DFT results

Crystal	Case	Theory	Remark	Log10 of the rate of crossing the barrier in s⁻¹ (from the gas at 1 Torr, per free site, 25 °C)	Log10 of the rate of crossing the barrier in s⁻¹ (from the gas at 1 Torr, per free site, 250 °C)	Log10 of the rate of crossing the barrier in s⁻¹ (from the gas at 1 Torr, per free site, 600 °C)	Log10 of the rate constant of crossing the barrier in s⁻¹ (from the adsorbed state, 25 °C)	Log10 of the rate constant of crossing the barrier in s⁻¹ (from the adsorbed state, 250 °C)
Si(111), with one H on each top Si atom	etch step (*Si)GeI3 + HF(g) → *SiH + GeI3F(g) (HF breaking the last Ge-Si back bond), 1.15 nm² cell	transition-state theory on HSE06-D3(BJ)//r²SCAN+rVV10 with a ωB97M-V cluster correction	r2SCAN+rVV10 missed its lab check on barriers	-37.6	-20.2	-10.8	-31.8	-13.2